Simulation summary

| Formula | Space group | System | Functional | Remark | Result |
|---|---|---|---|---|---|
| monoclinic HfO2 | P21/c | Br on O's site, charge +2, spin 1/2, on the O site with 3 Hf at a mean 2.08 Å, about C1 symmetry, nucleus: O with 3 Hf at 2.09 to 2.16 Å, 4.42 Å from the atom with the most spin | HSE | this charge is never the stable one | ¹⁷O A_iso -4.71 MHz; anisotropic part b of the ¹⁷O hyperfine interaction (A∥ = a_iso + 2b) -4.20 MHz; ¹⁷O quadrupole coupling constant -1.55 MHz; electric field gradient asymmetry parameter 0.51; Voronoi atomic spin population ρ 0.024 electrons; local s-channel spin population (PAW-sphere projection) 0.001 electrons |
| α-Al2O3 | R-3c | Mg on Al's site next to N on O's site, charge +1, spin 1/2, about C1 symmetry, nucleus: O with 4 Al at 1.83 to 2.00 Å, 2.44 Å from the atom with the most spin | r2SCAN on HSE06 geometries | in a test radical the isotropic part was over 25% off the all-electron value | ¹⁷O A_iso -8.76 MHz; anisotropic part b of the ¹⁷O hyperfine interaction (A∥ = a_iso + 2b) -8.81 MHz |